First-principles data

rhombohedral TaSe [R-3m, no. 166] was studied in the Boltzmann equation for a metal (on r²SCAN's electron-phonon coupling, with PBEsol's spin-orbit correction), where its r2SCAN electron mean free path at room temperature, including any spin-orbit correction equals 5.4 nm, its resistivity due to phonon scattering at room temperature, calculated with the r2SCAN functional and any correction for spin-orbit interaction equals 201.06 μΩ·cm, its r2SCAN resistivity of a square wire of width 8 nm at room temperature, including any spin-orbit correction equals 186.2 μΩ·cm, its Drude relaxation time at room temperature (r2SCAN, with any spin-orbit correction) equals 9.5 fs, its resistivity anisotropy ρ_max/ρ_min (r2SCAN, with any spin-orbit correction) equals 20.45 and its phonon-limited resistivity at room temperature along the most conductive direction (r2SCAN, with any spin-orbit correction) equals 137.32 μΩ·cm.